| Compound | System | Theory | Remark | Thermochemical onset at 0 K [eV] |
|---|---|---|---|---|
| reaction HNO₃(g) + e⁻ → NO₂(g) + OH⁻(g) | parent molecule: nitric acid | r2SCAN-D4//ωB97X-D3(BJ) | not checked against measurements | 0.41 |